Calculated properties

With r2SCAN, we obtain for an O atom (bonded to 1 In and 3 Zn; 3.59 Å from the defect) at two interstitial H from a split H2 (charge 0; as one H on metal and a hydroxyl; the metals nearest to either H are Zn at 1.7 Å, Zn at 1.7 Å, Zn at 2.3 Å, Zn at 2.4 Å and Zn at 2.6 Å) in amorphous In-Zn mixed oxide with a molar In-to-Zn ratio of 1:5 (remark: such values missed their lab check; a learned potential made the glass) a ¹⁷O quadrupole coupling constant (C_Q) of 2.03 MHz and an asymmetry ηQ of the quadrupole coupling tensor of 0.66.

Calculations on a K–Al defect pair (K(i)–Al(Si)) in quartz (silicon dioxide) [P3_221] (charge 0) with r2SCAN yield an O Bader charge (one atom, 3.6 Å from the defect center) of -1.62 e, an O Bader charge (one atom, 3.7 Å from the defect center) of -1.62 e, an O Bader charge (one atom, 3.8 Å from the defect center) of -1.63 e, a Si Bader charge (one atom, 4.0 Å from the defect center) of 3.22 e and a Si Bader charge (one atom, 4.3 Å from the defect center) of 3.23 e.

Calculations on Cd migration by the interstitial mechanism in NbC [Fm-3m] with PBEsol on r2SCAN geometries (remark: not checked against measurements; the ideal crystal is unstable in this method) yield a migration barrier in all three dimensions of 3.89 eV, a dissolution energy of Cd at the rate-limiting saddle point (reference: bulk cadmium) of 13.69 eV, an energy cost of the true interstitial over the most stable form, where it replaces a host atom on its site of 2.15 eV and an interstitial migration energy Em along a path that never takes a substitutional site of 1.74 eV.

With RPBE on rescaled r2SCAN geometries, we obtain for I migration by the interstitial mechanism in PtAl2 [Fm-3m] (at rest I takes a site of Pt and pushes that atom out) (remark: not checked against measurements; the lowest interstitial has a host atom off its site, which may take a high barrier to reach; in the undisturbed crystal it would dissolve less, bind to vacancies much more strongly and perhaps move faster) a classical energy barrier to three-dimensional migration (no ZPE) of 2.26 eV and a 3D diffusion barrier with r2SCAN zero-point correction of 2.26 eV.

With TASK on r2SCAN+rVV10 geometries, we obtain for 2H-WSe2 (space group P63/mmc) with Cl replacing 2.08% of the Se atoms (6.7×10²⁰ cm⁻³) (bulk layered crystal, periodic array of neutral dopants, at the undoped r2SCAN+rVV10 lattice, no spin-orbit coupling) (remark: not checked against measurements) a calculated undoped band-gap energy Eg0 of 1.395 eV.

With r2SCAN+rVV10, we obtain for an unsupported (011) nanosheet comprising 12 cationic layers of orthorhombic Pca21-ZrO2 (polar axis c, with 3 H2O taken up on each face and 1 × (H⁺ taken off on the positive face and H⁺ added on the negative face) per 38 Å² cell) (remark: not checked against measurements; some molecules are loosely bound and turn easily; sensitive to the arrangement of H; the k-mesh can miss a band edge) an E_vac − E_VBM at the negative polar surface of 6.64 eV, an electron affinity of the positive polar surface of 1.67 eV and an EA (negative polar face) of 2.25 eV.

Calculations on In diffusion by exchange with a vacancy in zirconium monocarbide (ZrC) [Fm-3m] (on Zr's site, paired with a vacancy of Zr) with r2SCAN yield a Bader charge on In at the saddle point of 0.48 e, a local magnetic moment on In in the transition state of 0 μB, a relaxation volume ΔV_rel at the transition state of 9.9 Å³ and a shortest In-C interatomic distance at the saddle point of 2.34 Å.

Calculations on an In atom (neighbours O at 2.04, 2.05 and 2.31 Å; H at 2.13 Å; nearest metal Zn at 2.97 Å; 2.1 Å from the defect) with the most spin in its sphere at an O vacancy holding one H (charge 0; as H on metal; the missing O was bonded to 1 In, 1 Ga and 1 Zn; nearest metals Ga at 2.0 Å, In at 2.1 Å, Zn at 2.5 Å, Zn at 3.3 Å and Zn at 3.7 Å) in amorphous multicomponent oxide with In, Ga and Zn cations in a mole ratio of 5:1:6 with HSE06 on r2SCAN geometries (remark: a learned potential made the glass; it may ionize in a larger cell; this form is never the stable one in HSE06) yield a spin-up minus spin-down s-electron count in the atomic PAW sphere of 0.187 electrons, a np↑ − np↓ within the atomic PAW sphere of 0.099 electrons and a l = 2 spin population in the atom's PAW augmentation sphere of -0.001 electrons.

With r2SCAN-D4/SMD//B3LYP-D4, we obtain for the wet-etch step in which aqueous HF2⁻ and NH4⁺ together break the Ge-Si bond of the SiGe model Ge(OH)3-SiH3 (3 further explicit waters, etchant at 1 mol/L, its parts already together, associative path) (remark: this method missed its lab check; the change with temperature is unreliable; ωB97M-V's barriers for Ge and SiGe are far above those from measured etch rates) a log10 of the per-bond transition state theory rate in s⁻¹ at 80 °C with 1 M preformed etchant complex of -10.7.

With r2SCAN+rVV10, we obtain for initially bare Au(111), after adsorbing 6.9 F per nm² (0.87 nm² cell) (remark: a rebuilt layer, which a real surface needn't reach) an average Bader atomic charge before the modification, for lifted surface Au bonded to 2 of the added F of -0.04 e, a mean Bader charge after the modification, lifted surface Au bonded to 2 F of the added atoms of 0.72 e, an average length of the intact Au–Au back bonds before surface modification, for a lifted surface Au that binds 2 added F of 2.899 Å and an avg. d(Au–Au) of intact backbonds after modification (lifted surface Au bound to 2 added F) of 2.820 Å.

Calculations on the gas-phase protolysis SiH(CH3)(NH2)2 + NH3 → SiH(NH2)3 + CH4 with transition-state theory with Eckart tunneling on r2SCAN-D4//ωB97X-D3(BJ) (remark: the same calculation in ωB97M-V missed its lab check on rates) yield a decadic logarithm of the reaction rate constant in cm³ per molecule per second at 100 °C in the high-pressure limit of -35.7, a decadic logarithm of the reaction rate constant in cm³ per molecule per second at 200 °C in the high-pressure limit of -31.4, a decadic logarithm of the reaction rate constant in cm³ per molecule per second at 300 °C in the high-pressure limit of -28.4 and a decadic logarithm of the reaction rate constant in cm³ per molecule per second at 400 °C in the high-pressure limit of -26.3.

With PBEsol on r2SCAN geometries, we obtain for Zn solute in diniobium nitride (Nb2N) [P-31m] (rich limits set by the pure elements or spontaneous vacancies, ignoring other compounds) (remark: the same calculation in r2SCAN missed its lab check) an equilibrium Ea for Nb-vacancy-assisted diffusion from the ground-state site, Nb-rich of 6.13 eV and a Q (V_Nb mechanism, equilibrium, N-rich, from the most stable site) of 4.52 eV.

Calculations on one Co atom on free-standing monolayer 1T-PtSe2 with one Pt vacancy with r2SCAN+rVV10 (remark: this method missed its lab check; the top is a crossing of two electronic states) yield an energy relative to an adatom on the pristine sheet at the transition state for passing through of -0.09 eV.

With LC-ωPBE-D3(BJ)/SMD//B3LYP-D4, we obtain for Ta–O bond cleavage in TaO(OH)2-OTaO(OH)2 (a cluster model of Ta2O5) by H3PO4 in aqueous solution (4 further explicit waters, etchant at 1 mol/L, a path on which the metal first binds the new group) (remark: this method missed its lab check; includes the metal's uptake of water; the metal may hold too few waters; forms with a further bridge, which can be much lower, were left out) a ΔG of the reactant complex vs. separated reactants (25 °C) of -120.2 kJ mol⁻¹, a Gibbs free energy change at 25 °C from the separated reactants to transition state 1 (Ta-O bond-forming step) of -78.0 kJ mol⁻¹, a ΔG(INT1) at 25 °C relative to separated reactants (scissile bond intact, incoming non-water ligand coordinated to the metal) of -132.4 kJ mol⁻¹, a ΔG(separated reactants → transition state 2) for forming the Ta–O bond at 25 °C of -95.4 kJ mol⁻¹, a relative Gibbs energy ΔG of INT2 (bond uncleaved, incoming non-water group bound to the metal, 25 °C, separated reactants as zero) of -121.0 kJ mol⁻¹ and a ΔG(separated reactants → H-transfer TS3) at 25 °C of -91.4 kJ mol⁻¹.

Calculations on SiCl_ads + H_ads -> HCl_ads + Si_ads on CoSi2(110) (mixed Co/Si-terminated) with rev-vdW-DF2 (remark: not checked against measurements) yield a reaction energy E_rxn, non-interacting separate adsorbates of 1.51 eV.

Calculations on Sn at the S position (Sn(S)) in galena (lead(II) sulfide) [Fm-3m] (in the growth that favours it most, with chemical potentials relative to the elements of 0 eV for Sn and -1.34 eV for S) with r2SCAN+rVV10 with HSE06 band edges (remark: not checked against measurements) yield a formation energy (charge +4, Fermi level at VBM) of 0.70 eV, a formation energy (charge +2, Fermi level at VBM) of 1.49 eV, a formation energy (charge +1, Fermi level at VBM) of 1.95 eV and a formation energy (charge 0, Fermi level at VBM) of 2.00 eV.